Computed values

Task: estimate the the Bethe-Salpeter equation (on r2SCAN's bands) result for K2(BH4)Cl (space group P-4m2).
Answer: Bethe-Salpeter binding energy E_b of the first singlet exciton 1.597 eV, energy of the first bright exciton relative to the lowest singlet exciton 0.000 meV, total oscillator strength f_tot of the first bright exciton 5.24 per nm³, oscillator strength f of the lowest-energy bright exciton, maximized over light polarization 7.9 per nm³ and singlet–triplet energy gap ΔE_ST 258.7 meV

Q: What does r2SCAN meta-GGA give for sodium zinc gallium oxide (NaZn3GaO5) (space group P1)?
A: The E_f is -1.76 eV/atom.

Q: What does DFT (PBEsol) give for lanthanum copper silicide (LaCuSi) (space group P-6m2)?
A: The net magnetization is 0.00 Bohr magnetons per atom.

Task: estimate the time-dependent LDA result for lanthanum platinum boride (LaPt2B) (space group P6222).
Answer: energy loss at the strongest EEL peak by time-dependent density functional theory 29.5 eV